Computed values

r2SCAN run on Sr₂F₅(010) surface in Ibam, no. 72 finished: surface energy γ = 0.4 J/m2
r2SCAN+rVV10 run on CdInAsS in R3m, (01-18) surface finished: surface energy γ = 0.6 J/m2
r2SCAN+rVV10 run on Zn₂GeTe₄(100) surface in I-4, no. 82 finished: surface energy γ = 0.5 J/m2
r2SCAN run on Be2AsN3 in Cmc21, (021) surface (remark: may be polar) finished: surface energy γ = 2.2 J/m2
r2SCAN+rVV10 run on Ba₃Sb₂O(130) surface in Pbam, no. 55 (remark: may be polar) finished: surface energy γ = 0.7 J/m2
r2SCAN run on La₃Ni₂Si₃(130) surface in Cmcm, no. 63, spin-paired calculation finished: surface energy γ = 1.0 J/m2
r2SCAN run on HoNi₄In₆(101) surface in I-42m, no. 121, spin-paired calculation finished: surface energy γ = 1.3 J/m2
r2SCAN run on Sc₂OsPb(100) surface in Fm-3m, no. 225 finished: surface energy γ = 0.7 J/m2